Crystal  Symmetry  Case  Method  Bulk modulus K [GPa]
tetragonal ScPt₆Cd  P4/mmm  -  SevenNet-l3i5 (machine-learned potential)  195
Ti6PdSe2  P-62m  -  DFT-PBEsol  146
Cs2SnCl5Br  I4mm  on the lattice of Cs2GeCl5Br  PET-MAD-S 1.6 (machine-learned potential)  15
orthorhombic Hf₂ZrTiN₄  Pmmm  -  DFT-r2SCAN  275
Ti5Ga6  Cmmm  -  MACE-MPA-0 (machine-learned potential)  120
rhombohedral Cu₂Cr₃SbS₈  R-3m  -  DFT-PBEsol  96
cubic Ru₃Ga  Pm-3m  on the lattice of Fe3Ga  DFT-PBEsol  522
tetragonal Ba₂CdSe₂F₂  P-4m2  -  SevenNet-0+D3(BJ) (machine-learned potential)  45
trigonal BiGaTeO₆  P312  -  DFT-HSE06  152
monoclinic V₂Au  C2/m  -  PET-OMat-S (machine-learned potential)  155
Hf2RuIr  Fm-3m  -  MACE-MPA-0 (machine-learned potential)  186
tetragonal CrV₃  P4/nmm  -  DFT-r2SCAN  212
tetragonal SrAg₄Ge₃  P4/mmm  -  MACE-MPA-0 (machine-learned potential)  61
tetragonal Sc₄ZrN₅  I4/m  on the lattice of Y4ZrN5  PET-OMAD-S (machine-learned potential)  107
Ga2SeS  Cm  -  HSE06+D3  19
cubic RbNa₂Bi  Fm-3m  -  MACE-MPA-0 (machine-learned potential)  13
rhombohedral FrCrTe₂  R-3m  on the lattice of FrCrSe2  DFT-r2SCAN  83
Re3Si  Fm-3m  -  HSEsol  366
cubic CdPtSn  F-43m  -  MACE-MPA-0 (machine-learned potential)  77
cubic Co₂AlGe  Fm-3m  -  BEEF-vdW  169
orthorhombic LaPt₄Si  Cmmm  -  MACE-MPA-0 (machine-learned potential)  169
CsAgO  I4/mmm  -  DFT-HSE06  23
cubic Sc₃FeN  Pm-3m  -  DFT-PBEsol  111
tetragonal CdHg₄Se₂Te₃  I-4m2  -  DFT-PBEsol  45